Computed values

crystal  space group  case  method  result
Mg30 Mn1 O32 Sn1  P4/mmm  -  r2SCAN+U  cell volume per atom 9.7 Å3/atom
Al2 Se2 Te2 Zn1  P1  -  r2SCAN+rVV10  electron band mass 0.27 m0
GaMo3Te3  P63/m  -  r2SCAN+rVV10  centre of gravity of the occupied Te 5s states with respect to the Fermi energy -12.03 eV; electron occupation of the 5p subshell per tellurium atom 4.3; centre of gravity of the occupied Te 5p states with respect to the Fermi energy -3.58 eV
Al5 Mo1 Ru6  Cmmm  -  r²SCAN  mean net atomic charge of Mo from Bader analysis 0.90 e; mean net atomic charge of Ru from Bader analysis -1.85 e; mean net atomic charge of Al from Bader analysis 2.04 e
Ce2 K2 Np1 S6  C2/m  -  r2SCAN+rVV10  11 component of the elastic stiffness tensor in Voigt notation 82.1 GPa; 12 component of the elastic stiffness tensor in Voigt notation 23.4 GPa; 13 component of the elastic stiffness tensor in Voigt notation 17.3 GPa; 22 component of the elastic stiffness tensor in Voigt notation 83.6 GPa; 23 component of the elastic stiffness tensor in Voigt notation 16.8 GPa; 33 component of the elastic stiffness tensor in Voigt notation 41.7 GPa
Al2 Au3 La1  Cmcm  -  r²SCAN  mean Bader basin volume V_Bader of La 23.4 Å3; mean Bader basin volume V_Bader of Au 28.3 Å3; mean Bader basin volume V_Bader of Al 7.3 Å3
Hf1 Rh4 Y3  P4/mmm  -  r²SCAN  formation enthalpy -0.89 eV atom⁻¹
PrRe4Si2  Cmmm  -  r²SCAN  DOS at E_F 0.61 per eV per atom
C17H16N2O4S  P-1  -  r2SCAN+rVV10 shifted to the HSE06 gap  direct absorption onset at α = 1 μm⁻¹ 2.82 eV; computed absorption onset energy minus bandgap 0.04 eV; direct absorption onset at α = 10 μm⁻¹ 2.87 eV; α_dir(589 nm) 0.00 per μm; limiting efficiency of a 0.5-micrometre-thick solar cell based on the direct absorption spectrum 5.6 %
C3H5BrN2O  P21/c  -  HSE  computed band gap 5.13 eV
Mo1 Nb2 S4 Se2  Cm  -  HSE  maximum magnitude of the atomic-sphere moment μ(Nb) 0.49 μ_B
Mn3 Pd2 Te8  C2/m  -  r2SCAN+rVV10  electron occupation of the 5p subshell per tellurium atom 4.4; centre of gravity of the occupied Te 5p states with respect to the Fermi energy -3.10 eV
Br6 Cs1 Ga1 Np1  P312  237Np Mössbauer spectrum  r²SCAN  isomer shift at Np nuclei (NpAl2 standard) -1 mm/s
Ag1 In2 Mg1 Te4  Fmm2  -  r2SCAN+rVV10  optical dielectric constant (real part, 633 nm) 8.1; Im(ε) at 633 nm 3.0
Ba2 Cl6 Mg1  P21/c  -  r2SCAN + spin-orbit coupling  SOC-induced valence-band spin splitting 0.00 meV; α (VB spin splitting) 0.00 eV Å; conduction band spin-splitting energy 0.00 meV; k-linear conduction-band spin-splitting coefficient 0.00 eV Å
Al2 Cu1 Ru1  Cmme  -  r²SCAN  mean net atomic charge of Ru from Bader analysis -2.93 e; mean net atomic charge of Cu from Bader analysis -0.75 e; mean net atomic charge of Al from Bader analysis 1.84 e
Al2 Mn1 O8 W1  Cmmm  -  r2SCAN+U  K/G 1.67; longitudinal elastic wave velocity (v_l) 8.19 km/s; transverse speed of sound 4.72 km/s; mean sound speed 5.24 km/s; Debye temperature 734 K; κ_min 2.2 W m-1 K-1
O6 Pt1 Sr2 Zn1  I4/m  -  r²SCAN  magnetic moment 0.20 Bohr magnetons per atom
Ag2 Ca1 S4 Si1  I222  -  r²SCAN  V_zz at the Si nucleus 0.37 ×10²¹ V/m²; silicon electric field gradient (EFG) asymmetry parameter 0.31; V_zz at the S nucleus 9.02 ×10²¹ V/m²; sulfur electric field gradient (EFG) asymmetry parameter 0.65; modulus of the sulfur nuclear quadrupole coupling e²Qq/h 15.1 MHz; position of the highest-frequency peak in the sulfur NQR spectrum 8.09 MHz
C36H16F10O2  P-1  -  r2SCAN+rVV10  formation enthalpy -0.38 eV atom⁻¹
Ag1 Nb1 Zn6  P4/mmm  -  r²SCAN  imaginary part of the interband dielectric function at 0.5 eV 19; imaginary part of the interband dielectric function at 0.75 eV 25; imaginary part of the interband dielectric function at 1 eV 26; imaginary part of the interband dielectric function at 1.25 eV 24; imaginary part of the interband dielectric function at 1.5 eV 24; imaginary part of the interband dielectric function at 2 eV 21
Cs1 F6 Mn1 Zn1  Imma  -  r2SCAN+U  Mn–F nearest-neighbor distance 1.87 Å; Zn–F nearest-neighbor distance 1.95 Å; Cs–F nearest-neighbor distance 3.05 Å
B1 C1 Mn2 Y1  Cm  -  r²SCAN  saturation magnetisation μ_0M_s 0.20 T; spin polarization of the density of states at the Fermi level 5 %
Hf4 Sc1 Se8  R-3m  -  r²SCAN  absorption cross section per unit volume of a small sphere in water from 400 to 700 nm 13 μm²/μm³; absorption cross section per unit volume of a small sphere in water from 700 to 1350 nm 15 μm²/μm³